First-principles data

## CsHS (P21/m), +0.5% biaxial strain in the (010) plane
PBEsol results
remark: without LO-TO splitting
highest Γ-point phonon frequency: 2568 cm-1

## Cd₆ZnS₇ (R3m, rhombohedral)
PET-MAD-S 1.6 (machine-learned potential) results
V/N: 24.5 A^3/atom

## Hf₃TaNb₂Au₂ (I4mm, tetragonal)
LDA results
near-Fermi-level density of states (DOS, window half-width ≈ 0.4 eV): 0.941 states/eV per atom

## Ti₃Ir₂Ga₃ (P6̄2m, hexagonal), in the Ti₃Co₂Ga₃ lattice
r2SCAN results
remark: without LO-TO splitting
highest Γ-point phonon frequency: 371 cm-1

## Fe₄Pt₅ (I4/mmm, tetragonal)
HISS results
V/N: 14.7 A^3/atom

## SbSBr (C2/m, monoclinic), at p = 4 GPa
r²SCAN+D3(BJ) results
computed lowest direct bandgap: 1.740 eV
measured: SbSBr (Pnma) at ambient pressure: optical gap 2.22 eV (optical absorption)

## CaLaPt₄ (F4̄3m, cubic)
MACE-MPA-0 (machine-learned potential) results
remark: without LO-TO splitting
highest Γ-point phonon frequency: 195 cm-1

## B2 PdIn, (111) biaxial strain, ε = +1%
WC results
near-Fermi-level density of states (DOS, window half-width ≈ 0.2 eV): 0.359 states/eV per atom
⟨v_F⟩: 9.773 10⁵ m/s
strain energy per atom: 1.580 meV/atom
average in-plane normal stress (+ tensile, − compressive): 1.906 GPa